Compound  System  Functional  Remark  Result
bare NiSi(010), in the setting Pnma, whose b is the shortest axis  surface Si atom (bonded to 4 Ni and Si, and to Pt of the adsorbate; 0.1 Å above the adsorbate-free surface's top heavy atom) beside reacted Pt(MeCp)Me3 (split into C2H6Pt (on Ni and Si), C6H7 (on Ni and Si) and CH3 (on Si)), coverage 0.89 per nm²  PBEsol ΔSCF on r²SCAN+rVV10 geometries  its lab check passed, but had no case like this; the thin slab distorts; the surface is metastable, as it has a lower form; other products may be lower  BE(Si 2p3/2) relative to the Fermi edge with single-line experimental calibration 99.23 eV; XPS chemical shift of Si 2p3/2 from the substrate component -0.54 eV
clean (0001) surface of β-Si3N4  surface Si atom (bonded to 3 N, and to F of the adsorbate; 0.4 Å below the adsorbate-free surface's top heavy atom; one of 2 alike) beside reacted SiF4 (split into F3Si (on N and Si) and F (on Si)), surface coverage 0.67 nm⁻²  HSE06 ΔSCF on r²SCAN+rVV10 geometries  its lab check passed, but had no case like this; the surface is metastable, as it has a lower form; other products may be lower  binding energy Eb of the silicon 2p3/2 level with respect to the vacuum level of the surface without adsorbates (calibrated to one measured line) 107.73 eV; XPS chemical shift of Si 2p3/2 from the substrate component 0.91 eV
clean Si(111) 2×2, adatom/rest-atom reconstructed  surface Si atom (bonded to 3 Si, and to C of the adsorbate; 1.2 Å below the adsorbate-free surface's top heavy atom) beside reacted acetic acid (inserted into a surface Si-Si bond), surface coverage 0.65 nm⁻²  r²SCAN ΔSCF on r²SCAN+rVV10 geometries  the real surface's full reconstruction is left out; other products may be lower  binding energy Eb of the silicon 2p3/2 level with respect to the vacuum level of the surface without adsorbates (calibrated to one measured line) 104.20 eV; XPS chemical shift of Si 2p3/2 from the substrate component 0.12 eV; Si 2p3/2 CLS in the initial-state approximation, relative to the substrate peak 0.01 eV; Si 2p3/2 final-state shift vs. the substrate line 0.11 eV
clean In0.5Ga0.5As(110)  Si atom (in Cl3Si; bonded to 3 Cl, and to As of the surface) of reacted SiCl4 (split into Cl3Si (on As) and Cl (on Ga)), surface coverage 0.69 nm⁻²  PBEsol ΔSCF on r²SCAN+rVV10 geometries  its lab check passed, but had no case like this; the alloy is an ordered stand-in; other products may be lower  binding energy Eb of the silicon 2p3/2 level with respect to the vacuum level of the surface without adsorbates (calibrated to one measured line) 107.43 eV
clean TiN(100)  Si atom (in Br3Si; bonded to 3 Br, and to Ti of the surface) of reacted SiBr4 (split into Br3Si (on Ti) and Br (on Ti)), surface coverage 0.86 nm⁻²  r²SCAN ΔSCF on r²SCAN+rVV10 geometries  its lab check passed, but had no case like this; other products may be lower  BE(Si 2p3/2) relative to the Fermi edge with single-line experimental calibration 101.65 eV
clean Ge(100)-p(2×2) surface with asymmetric dimers  Si atom (in Cl3Si; bonded to 3 Cl, and to Ge of the surface; one of 2 alike) of the adsorbed product of the step Si2Cl6 → SiCl3* + SiCl3* (SiCl3 = trichlorosilyl), surface coverage 0.78 nm⁻²  HSE06 ΔSCF on r²SCAN+rVV10 geometries  its lab check passed, but had no case like this; the product may have lower forms  binding energy Eb of the silicon 2p3/2 level with respect to the vacuum level of the surface without adsorbates (calibrated to one measured line) 107.00 eV
clean GaN(10-10)  Si atom (bonded to 4 F, and to N of the surface) of intact adsorbed SiF4, surface coverage 1.01 nm⁻²  r²SCAN ΔSCF on r²SCAN+rVV10 geometries  its lab check passed, but had no case like this; partly dissociated, with a bond stretched by over 18%  binding energy Eb of the silicon 2p3/2 level with respect to the vacuum level of the surface without adsorbates (calibrated to one measured line) 108.63 eV
bare Pd(111)  Si atom (in C6H18N3Si; bonded to 3 N, and to 2 Pd of the surface) of reacted SiH(NMe2)3 (split into C6H18N3Si (on Pd) and H (on Pd)), coverage 0.95 per nm²  PBEsol ΔSCF on r²SCAN+rVV10 geometries  its lab check passed, but had no case like this; other products may be lower  BE(Si 2p3/2) relative to the Fermi edge with single-line experimental calibration 100.82 eV
Ta(110) (clean surface)  Si atom (in C4H12NSi; bonded to N and 2 C, and to 3 Ta of the surface) of reacted SiMe2(NMe2)2 (split into C4H12NSi (on Ta), C2H5N (on Ta) and H (on Ta)), surface coverage 0.81 nm⁻²  r²SCAN ΔSCF on r²SCAN+rVV10 geometries  its lab check passed, but had no case like this; other products may be lower  BE(Si 2p3/2) relative to the Fermi edge with single-line experimental calibration 100.18 eV
hydroxylated MgO(111), with 13.1 bridging OH per nm²  Si atom (in SiH2; bonded to 2 H, and to 2 O of the surface) of reacted SiH2Cl2 (split into SiH2 (on O) and 2 × Cl (with no bond to the surface)), coverage 1.09 per nm²  HSE06 ΔSCF on r²SCAN+rVV10 geometries  its lab check passed, but had no case like this; other products may be lower  binding energy Eb of the silicon 2p3/2 level with respect to the vacuum level of the surface without adsorbates (calibrated to one measured line) 104.75 eV
distorted cubic TaN(100) without adsorbates  Si atom (bonded to 3 Cl, and to Ta of the surface) of intact adsorbed Si2Cl6, surface coverage 0.65 nm⁻²  r²SCAN ΔSCF on r²SCAN+rVV10 geometries  its lab check passed, but had no case like this; the thin slab distorts; the surface is metastable, as it has a lower form; partly dissociated, with a bond stretched by over 18%; the slab is probably too thin, so it may be 0.4 eV off  BE(Si 2p3/2) relative to the Fermi edge with single-line experimental calibration 102.02 eV
bare C54-phase TiSi2(001)  surface Si atom (bonded to 3 Ti, and to O of the adsorbate; 0.1 Å above the adsorbate-free surface's top heavy atom) beside reacted SO2 (split into 2 × O (on Si and Ti) and S (on Si and Ti)), surface coverage 0.64 nm⁻²  r²SCAN ΔSCF on r²SCAN+rVV10 geometries  its lab check passed, but had no case like this; the thin slab distorts; the surface is metastable, as it has a lower form; other products may be lower  BE(Si 2p3/2) relative to the Fermi edge with single-line experimental calibration 100.00 eV; XPS chemical shift of Si 2p3/2 from the substrate component 1.03 eV; Si 2p3/2 CLS in the initial-state approximation, relative to the substrate peak 0.95 eV; Si 2p3/2 final-state shift vs. the substrate line 0.08 eV
amorphous SiO2 terminated with 2.1 OSiMe3 and 2.1 OH per nm²  surface Si atom (bonded to O and 2 C, and to O of the adsorbate; 1.2 Å below the adsorbate-free surface's top heavy atom) beside reacted CF3COOH (turned into C3H4F3O2 (with CH3 from the slab, on Si)), surface coverage 0.69 nm⁻²  PBEsol ΔSCF on r²SCAN+rVV10 geometries  its lab check passed, but had no case like this; one small patch, and a learned potential made the glass; the surface is metastable, as it has a lower form; other products may be lower  binding energy Eb of the silicon 2p3/2 level with respect to the vacuum level of the surface without adsorbates (calibrated to one measured line) 106.26 eV; XPS chemical shift of Si 2p3/2 from the substrate component -1.87 eV
uncovered (100) face of Si0.5Ge0.5, reconstructed into asymmetric dimers with primitive (2×2) periodicity  surface Si atom (bonded to 3 Ge, and to N of the adsorbate; 0.3 Å below the adsorbate-free surface's top heavy atom) beside intact adsorbed SiMe3(NHSiMe3), surface coverage 0.82 nm⁻²  PBEsol ΔSCF on r²SCAN+rVV10 geometries  its lab check passed, but had no case like this; one random arrangement of the alloy  binding energy Eb of the silicon 2p3/2 level with respect to the vacuum level of the surface without adsorbates (calibrated to one measured line) 105.03 eV; XPS chemical shift of Si 2p3/2 from the substrate component 0.74 eV
(111)-oriented CoSi2 with a bare surface ending in the atomic planes Si, Co, Si  surface Si atom (bonded to 3 Co and 2 Si, and to Cl and W of the adsorbate; 0.1 Å below the adsorbate-free surface's top heavy atom) beside intact adsorbed WOCl4, surface coverage 0.91 nm⁻²  r²SCAN ΔSCF on r²SCAN+rVV10 geometries  its lab check passed, but had no case like this; partly dissociated, with a bond stretched by over 18%; at best metastable, as a reacted form is lower  BE(Si 2p3/2) relative to the Fermi edge with single-line experimental calibration 99.24 eV; XPS chemical shift of Si 2p3/2 from the substrate component -0.14 eV; Si 2p3/2 CLS in the initial-state approximation, relative to the substrate peak -0.10 eV; Si 2p3/2 final-state shift vs. the substrate line -0.04 eV
pristine monoclinic HfO2(001)  Si atom (bonded to N and 3 C) of intact adsorbed SiMe3(NMe2), surface coverage 0.95 nm⁻²  PBEsol ΔSCF on r²SCAN+rVV10 geometries  its lab check passed, but had no case like this; the surface is metastable, as it has a lower form; a bond of the surface opens  binding energy Eb of the silicon 2p3/2 level with respect to the vacuum level of the surface without adsorbates (calibrated to one measured line) 106.46 eV
Cu(111) (clean surface)  Si atom (bonded to 3 Cl, and to Cu of the surface) of intact adsorbed SiCl3, surface coverage 1.14 nm⁻²  RPBE ΔSCF on r²SCAN+rVV10 geometries  its lab check passed, but had no case like this  BE(Si 2p3/2) relative to the Fermi edge with single-line experimental calibration 101.47 eV
zb-ZnS(110) with one H2S per outermost Zn, 1/3 dissociated into SH + H  Si atom (in SiH3; bonded to 3 H, and to S of the surface) of the adsorbed product of the step S-H* + SiH3(NiPr2) → S-SiH3* + HNiPr2, surface coverage 0.82 nm⁻²  r²SCAN ΔSCF on r²SCAN+rVV10 geometries  its lab check passed, but had no case like this; the surface is metastable, as it has a lower form; the product may have lower forms  binding energy Eb of the silicon 2p3/2 level with respect to the vacuum level of the surface without adsorbates (calibrated to one measured line) 105.47 eV
Ru(0001)-p(2×2)-O (θ = 1/4, hcp sites)  Si atom (in C4H11NSi; bonded to H and N, and to O and Ru of the surface) of reacted SiH3(NEt2) (split into C4H11NSi (on O and Ru) and 2 × H (on Ru)), surface coverage 0.99 nm⁻²  PBEsol ΔSCF on r²SCAN+rVV10 geometries  its lab check passed, but had no case like this; other products may be lower  BE(Si 2p3/2) relative to the Fermi edge with single-line experimental calibration 100.18 eV
clean InP(110)  Si atom (in ClH2Si; bonded to 2 H and Cl, and to P of the surface) of reacted SiH2Cl2 (split into ClH2Si (on P) and Cl (on In)), surface coverage 0.68 nm⁻²  HSE06 ΔSCF on r²SCAN+rVV10 geometries  its lab check passed, but had no case like this; other products may be lower  binding energy Eb of the silicon 2p3/2 level with respect to the vacuum level of the surface without adsorbates (calibrated to one measured line) 106.55 eV
Ir(111), with a quarter layer of O in fcc hollows (2×2)  Si atom (bonded to C and 3 Cl) of intact adsorbed SiMeCl3, coverage 0.98 per nm²  r²SCAN ΔSCF on r²SCAN+rVV10 geometries  its lab check passed, but had no case like this; at best metastable, as a reacted form is lower  BE(Si 2p3/2) relative to the Fermi edge with single-line experimental calibration 102.53 eV
bare diamond(100), with symmetric dimers (2×1)  Si atom (in C4H12NSi; bonded to N and 2 C, and to C of the surface) of reacted SiMe3(NMe2) (split into C4H12NSi (on C) and CH3 (on C)), coverage 0.99 per nm²  HSE06 ΔSCF on r²SCAN+rVV10 geometries  its lab check passed, but had no case like this; other products may be lower  binding energy Eb of the silicon 2p3/2 level with respect to the vacuum level of the surface without adsorbates (calibrated to one measured line) 106.36 eV
pristine monoclinic ZrO2(-111)  Si atom (bonded to H and 3 N, and to O of the surface) of intact adsorbed SiH(NMe2)3, surface coverage 0.75 nm⁻²  r²SCAN ΔSCF on r²SCAN+rVV10 geometries  its lab check passed, but had no case like this  binding energy Eb of the silicon 2p3/2 level with respect to the vacuum level of the surface without adsorbates (calibrated to one measured line) 105.94 eV
bare 4H-SiC(11-20)  surface Si atom (bonded to 3 C, and to O of the adsorbate; level with the adsorbate-free surface's top heavy atom; one of 2 alike) beside reacted acetylacetone (enol) (split into C5H7O2 (on C and Si) and H (on C)), coverage 0.93 per nm²  PBEsol ΔSCF on r²SCAN+rVV10 geometries  other products may be lower  binding energy Eb of the silicon 2p3/2 level with respect to the vacuum level of the surface without adsorbates (calibrated to one measured line) 105.45 eV; XPS chemical shift of Si 2p3/2 from the substrate component -0.11 eV
bare W(110)  Si atom (bonded to 3 Cl and Si; one of 2 alike) of intact adsorbed Si2Cl6, coverage 0.88 per nm²  r²SCAN ΔSCF on r²SCAN+rVV10 geometries  its lab check passed, but had no case like this; at best metastable, as a reacted form is lower  BE(Si 2p3/2) relative to the Fermi edge with single-line experimental calibration 102.64 eV
clean AlN(10-10)  Si atom (in H2ISi; bonded to 2 H and I, and to N of the surface) of reacted SiH2I2 (split into H2ISi (on Al and N) and I (on Al)), surface coverage 1.08 nm⁻²  r²SCAN ΔSCF on r²SCAN+rVV10 geometries  its lab check passed, but had no case like this; other products may be lower  binding energy Eb of the silicon 2p3/2 level with respect to the vacuum level of the surface without adsorbates (calibrated to one measured line) 106.36 eV
amorphous InGaZnO4 surface with OH at an areal density of 6.9 nm⁻²  Si atom (bonded to 2 H and 2 N, and to O of the surface) of intact adsorbed SiH2(NEt2)2, surface coverage 0.43 nm⁻²  HSE06 ΔSCF on r²SCAN+rVV10 geometries  its lab check passed, but had no case like this; one small patch, and a learned potential made the glass; the surface is metastable, as it has a lower form; at best metastable, as a reacted form is lower; a bond of the surface opens  binding energy Eb of the silicon 2p3/2 level with respect to the vacuum level of the surface without adsorbates (calibrated to one measured line) 105.38 eV